Simulation summary

At the DFT-r2SCAN level, NiSiP2 (P-4m2, No. 115) shows a magnetic moment of 0.0 μB per atom.
At the DFT-HSE06 level, the yttrium indium oxide YInO3 (R-3, No. 148) shows a calculated least direct gap of 4.97 eV, a density of 6.16 g/cm³ and an energy above competing phases of 56 meV/atom.
At the r2SCAN+rVV10 level, Tl2SeO3 (Cm, No. 8) shows a formation energy of -0.9 eV per atom.
At the PBEsol, from the optical spectrum level, the calcium nickel silicide CaNi2Si2 (I4/mmm, No. 139) (wavelength: 633, thickness: 10) shows a plasma energy of the free electrons of 5.43 eV.